Computed values

Task: estimate the B3LYP-D4/C-PCM result for the first intermediate in the aqueous cleavage of the Si-N bond of Si(NHSiH3)F2-NHSiH3 (a cluster model of silicon nitride) by two HF (3 further explicit waters, etchant at 1 mol/L, its parts already together, associative path; at this point: adduct).
Answer: Si-N bond distance (bond to the leaving group) 1.766 Å

Q: What does LC-ωPBE-D3(BJ)/SMD//B3LYP-D4 give for the cleavage of the Si–H bond in the Si(OSiH3)(SiH3)2–H cluster model of native silicon oxide by NH2O⁻ in aqueous solution (associative attack at 1 molar etchant, with 3 more water molecules included explicitly) (remark: this method missed its lab check)?
A: The ΔG‡ at 25 °C (maximum rise in G from the reactants or any prior minimum) is 66.8 kJ/mol and the per-bond log10 TST rate (rate in s⁻¹) for 1 M etchant at T = 25 °C is 1.1.